DFT results

When BaIrNiCu in R3m, No. 160 (-0.8% equibiaxial strain in (0001)) is calculated with hybrid DFT (HSE06) (remark: doubtful), the average band velocity magnitude at E_F is 5.704 10⁵ m/s.